First-principles data

Within GGA-PBEsol, O at the F position (O_F) in LaSF (P-6m2) (1 out of 18) is found to have a substitution energy of 2.50 eV.

Cd at the In position (Cd_In) (site 4 of 4) in intermetallic Ca2LaIn9 (P4/mmm) (1 out of 18) was studied in BEEF-vdW (remark: doubtful: it includes the strain energy of another functional's geometry), where its substitution energy equals 0.10 eV.

Within r²SCAN+rVV10, vanadium at the Hf position in Ba2HfTe4 (barium hafnium telluride) (P21/m) (1 out of 4) is found to have a net spin moment of the cell of 1 μB and a largest spin moment on one atom of 1.224 μB.

Within HSE, La at the Sr position (La_Sr) (16-fold site) in Sr2Pd5P2 (strontium palladium phosphide) (P4/mmm) (1 out of 8) is found to have a substitution energy of -1.25 eV.

intermetallic AgCu2Al (P4mm) was studied in GGA-PBEsol, where its density of states within about 0.2 eV of the Fermi level equals 0.276 states/eV per atom, its mean Fermi velocity equals 10.42 10⁵ m/s, its shear modulus (Hill average) equals 34.29 GPa, its Young's modulus (Hill average) equals 94.84 GPa, its elastic constant C11 equals 144.9 GPa and its elastic constant C12 equals 136.2 GPa.

Within PET-OMat-S (machine-learned potential), the (110) face of K2OsBr6 (potassium osmium bromide) (C2/m) (17.6 Å thick layer) is found to have a surface energy of 0.04 J/m².

triclinic TlSbS2 was studied in sX-LDA, where its calculated smallest direct gap equals 1.788 eV. Experimentally, TlSbS2 (P-1) has a smallest direct gap of 1.69 eV (300 K, reflectivity).

Within r²SCAN, Zr at the Fe position (Zr_Fe) in awaruite (Ni3Fe) (1 out of 8) is found to have a substitution energy of -0.32 eV.

Br at the S position (Br_S) in a sheet of Mo2SSe2Te (doped with 16.7% bromine) was studied in GGA-PBEsol (remark: doubtful), where its work function equals 3.59 eV.

intermetallic TiTa2Mo3 (P4/mmm) was studied in PET-OMat-S (machine-learned potential), where its elastic constant C44 equals 12.29 GPa, its Poisson's ratio (Hill average) equals 0.430, its longitudinal speed of sound in a polycrystal equals 4.501 km/s, its transverse speed of sound in a polycrystal equals 1.579 km/s and its elastic Debye temperature equals 209.8 K.

Within HSE, a (001) film of La5RuTe4 (about 10 Å thick (on the ordered crystal's own axes), with Ir for the outermost Ru) is found to have a calculated band gap of 0.00 eV.

The (11-20) surface of CsAgTeCl6 (P312) (3.5 Å film) was studied in r²SCAN, where its electron affinity equals 5.87 eV.

The (10-11) face of YCr6Ge6 (yttrium chromium germanide) (P6/mmm) (7.7 Å thick layer) was studied in r²SCAN (remark: doubtful), where its surface energy equals 1.21 J/m².

The (0001) surface of MgMn2F6 (R-3) (5.1 Å film) was studied in HSE, where its electron affinity equals 2.45 eV.

A neutral vacancy on the Ge sublattice (V_Ge) (5-fold site) in Ir5Ge7 (iridium germanide) (I4mm) (germanium-rich, 36 atoms/cell) was studied in r²SCAN, where its defect formation energy equals 2.27 eV.

Within r²SCAN-L, the (11-20) face of Ga2Al3P5 (gallium aluminum phosphide) (R3m) (7.7 Å thick layer) (remark: doubtful: it includes the strain energy of another functional's geometry) is found to have a surface energy of 0.94 J/m².

Neutral Si on the Mo site (Si_Mo) in Ta3MoSi2 (tantalum molybdenum silicide) (Fmm2) (36-atom supercell, referenced to the pure elements) was studied in HSE (remark: doubtful: it includes the strain energy of another functional's geometry), where its defect formation energy equals 1.73 eV.

Within r²SCAN, the (10-10) face of C14 Laves phase BaMg2 (11.3 Å thick layer) is found to have a work function of 2.32 eV.

Within HSE, the (110) face of NpO2 (neptunium oxide) (Fm-3m) (3.8 Å thick layer) is found to have an ionization potential of 4.62 eV.

The (100) face of RbK2NbO4 (rubidium potassium niobium oxide) (I-42m) (14.8 Å thick layer) was studied in GGA-PBEsol, where its mean distance to the nearest neighbour equals 2.160 Å, its distance between the film's outermost nuclei equals 13.35 Å and its shortest distance between two atoms equals 1.850 Å.

Within r²SCAN, a neutral vacancy on the Cd sublattice (V_Cd) (site 5 of 6) in Cd6ZnS2Se5 (R3m) (42-atom supercell, referenced to the pure elements) is found to have a defect formation energy of 4.29 eV.

S substituting for N in Sc3SnCN (P-3m1) (1 in 6) was studied in r²SCAN, where its density of states within about 0.4 eV of the Fermi level equals 0.354 states/eV per atom.

Pt at the Ir position (Pt_Ir) in intermetallic Ca2La2Ir (P2/m) (1 out of 6) was studied in DFT-LDA (remark: doubtful: it includes the strain energy of another functional's geometry), where its substitution energy equals -0.48 eV.

CsNaPbF6 (cesium sodium lead fluoride) (P312) was studied in r²SCAN, where its lattice constant a equals 5.921 Å and its lattice constant c equals 6.329 Å.